[r2SCAN+rVV10] β-Si₃N₄(0001) surface terminated with 6.0 OH and 6.0 NH per nm², band of the rock of CH3 bonded to Si (the highest in wavenumber of 3 such; 3 modes per cell) at the reacting site after the step O-H* + SiMe3(NMe2) → O-SiMe3* + HNMe2, cell area 1.5 nm² (remark: the product may have lower forms): relative contribution of the named vibration to the band = 73 %
[r2SCAN+rVV10] OH-terminated α-cristobalite SiO₂(101) with 4.9 single Si-OH groups per nm², band of the torsion of OH bonded to Zr (one mode per cell) at the reacting site before the step Zr-O-H* + Hf(NMe2)4 → Zr-O-Hf(NMe2)3* + HNMe2 (earlier: ZrCl4 binds at O-H and loses Cl as HCl, then H2O replaces the grafted group's Cl with OH, releasing HCl (three times)), cell area 1.6 nm² (remark: less sure, as it couples to atoms that were held): relative contribution of the named vibration to the band = 74 %